Calculations on sulfur at the oxygen position (next to 3 Fe and 1 Zn) in Zn2VFe3O8 (space group R-3m) (1 in 16) with GGA-PBEsol yield a density of electronic states g(E) within roughly 0.4 eV on either side of the Fermi level of 0.550 states/eV per atom, a spin polarisation near the Fermi level of -5.50 %, a net spin magnetic moment per cell of 25.36 Bohr magnetons and a maximum atom-resolved spin moment of 3.614 Bohr magnetons.
Calculations on a neutral C interstitial in HfFeB4 (space group Cmmm) (24-atom cell, from the pure elements) with HSE (remark: doubtful: it includes the strain energy of another functional's geometry) yield a defect formation energy of 5.37 eV.
With r2SCAN+D4, we obtain for the (100) surface plane of Mg2CuInS4 (space group I-42m) (8.4 Å film) (remark: doubtful: it includes the strain energy of another functional's geometry) a surface energy γ of 1.34 J m⁻².
Calculations on a neutral germanium monovacancy (site 3 of 3) in ScGe3 (space group Cmcm) (32-atom cell) with r²SCAN yield an average nearest-neighbor outward relaxation at the defect site of 0.049 Å and a maximum host-atom displacement of 0.205 Å.
With r²SCAN, we obtain for La3NiIn3Ge2 (space group P-62m) a unit-cell edge length a of 7.553 Å, a c-axis lattice parameter of 4.441 Å, a calculated density of 7.305 g cm⁻³, a ⟨d_NN⟩ of 2.929 Å and a shortest interatomic contact of 2.831 Å.
Calculations on the (010) surface plane of NiAs-type IrSn (10.3 Å film) with r²SCAN yield a ⟨d_NN⟩ of 2.648 Å, a film thickness measured between the outermost atomic centers of 8.579 Å and a shortest interatomic contact of 2.615 Å.
Calculations on the (110) surface plane of Sc2InAlN4 (space group P4mm) (8.9 Å film) with HSE yield a surface energy γ of 0.92 J m⁻².
With r2SCAN+rVV10, we obtain for the (100) surface of MgLaPd2Al (space group P4/nmm) (6.4 Å film) a surface energy γ of 1.30 J m⁻².
With rMS-RPBEl, we obtain for the (100) surface plane of Sr2Pd2Ga (space group C2/c) (9.8 Å film) a density of electronic states g(E) within roughly 0.2 eV on either side of the Fermi level of 0.520 states/eV per atom.
With rVV10, we obtain for an atomically thin sheet of MnAsSe4 (space group C2/m) (1 layer) a formation energy per atom of -0.12 eV/atom.
With GAM, we obtain for neutral yttrium on the platinum site (4-fold site) in Y2FePt3Ge4 (space group P-4m2) (30-atom cell) (remark: doubtful) a net spin magnetic moment per cell of 6.803 Bohr magnetons.
With GGA-PBEsol, we obtain for the (010) surface plane of Ti4TaRu (space group C2/m) (4.5 Å film) a work function φ of 4.27 eV.
With HSE, we obtain for VCu7Ru (space group Imm2) a density of electronic states g(E) within roughly 0.4 eV on either side of the Fermi level of 0.330 states/eV per atom.
With r²SCAN, we obtain for I substituting for Te in Sc6CrTe2 (space group P-62m) (1 in 6) a density of electronic states g(E) within roughly 0.4 eV on either side of the Fermi level of 0.741 states/eV per atom.
With HSE, we obtain for Rb2TaF2Br4 (space group C2/m) a computed energy band gap of 0.00 eV.
Calculations on Lu4SeS3 (space group Pm-3m) with SOGGA yield a formation energy per atom of -1.84 eV/atom.
With HSE, we obtain for CaMgAuAl (space group C2/m) a density of electronic states g(E) within roughly 0.2 eV on either side of the Fermi level of 0.348 states/eV per atom.
Calculations on Hf2Co2Au (space group P4/mbm) with PET-OMat-S (machine-learned potential) yield a frequency of the lowest Γ-point optical mode (negative values denote imaginary frequencies) of 69.66 cm-1.
Calculations on chlorine at the selenium position (next to 1 Cd, 2 In and 1 Li) in LiCdInSe3 (space group Cm) (1 in 18) with GGA-PBEsol (remark: doubtful) yield a substitution energy E_sub of 0.28 eV.
With HSEsol, we obtain for an atomically thin sheet of W2SnTeS3Se2 (remark: doubtful: this k-mesh is coarse for a metal) a work function φ of 5.21 eV.
Calculations on Cs2Rb2RhO4 (space group Cm) with r²SCAN yield a net magnetic moment μ of 0.33 μ_B/atom.
With HSE12s, we obtain for the (100) surface of Ag2TeS (space group Cmc21) (8.9 Å film) (remark: doubtful: this k-mesh is coarse for a metal) an ionization potential (IP) of 5.45 eV.
Calculations on lead at the germanium position in Sc4GeS2 (space group P21/m) (1 in 4) with GGA-PBEsol yield a substitution energy E_sub of 0.93 eV.
Calculations on cadmium at the palladium position (7-fold site) in Sr3PtPd8 (space group C2/m) (1 in 24) with OFR2 yield a density of electronic states g(E) within roughly 0.4 eV on either side of the Fermi level of 0.611 states/eV per atom.
With mBEEF, we obtain for the (001) surface of IrAsTe (space group P213) (6.2 Å film) a CBM depth below vacuum of 4.68 eV.
With HSE, we obtain for cadmium germanium arsenide (space group Fdd2) a computed energy band gap of 0.49 eV. In the lab, CdGeAs2 (chalcopyrite, I-42d) shows a band gap of 0.53 eV (298 K).
With GGA-PBEsol, we obtain for a neutral nitrogen monovacancy in tantalum nitride (space group I41md) (36-atom cell) (remark: doubtful) a net spin magnetic moment per cell of 0.138 Bohr magnetons and a maximum atom-resolved spin moment of 0.009 Bohr magnetons.
With r2SCAN+rVV10, we obtain for Ni substituting for Au (site 3 of 3) in Ca2Au4Zn3Ga (space group C222) (1 in 12) a density of electronic states g(E) within roughly 0.4 eV on either side of the Fermi level of 0.406 states/eV per atom.
With HSE, we obtain for the (11-20) surface plane of In5N4P (space group R3m) (7.2 Å film) a CBM depth below vacuum of 4.47 eV.
Calculations on a neutral antimony monovacancy (site 4 of 5) in InSb5Te9 (space group P3m1) (45-atom cell, from the pure elements) with optB86b-vdW (remark: doubtful: it includes the strain energy of another functional's geometry) yield a defect formation energy of 1.72 eV.
With GGA-PBEsol, we obtain for the (010) surface plane of ScHf3Pt2 (space group Pmc21) (8.1 Å film) a work function φ of 3.71 eV.
Calculations on TaAg2Pt2 (space group Cm) with r2SCAN-L yield a formation energy per atom of -0.22 eV/atom.